First-principles data

crystal	symmetry	method	E_f [eV atom⁻¹]
RbScSe₂	R3m	r²SCAN	-1.85